Calculated properties

Q: What does r2SCAN+SOC give for a neutral Mo-on-Zr antisite in Zr2MoAu (P4/mmm) (32-atom cell)?
A: The density of states within about 0.4 eV of the Fermi energy is 0.751 states/eV per atom.

Q: What does r2SCAN+rVV10 give for a Ni-on-Al substitution (Ni$_\text{Al}$) in titanium aluminum carbide 312 MAX phase (1 in 8)?
A: The density of states within about 0.4 eV of the Fermi energy is 0.362 states/eV per atom.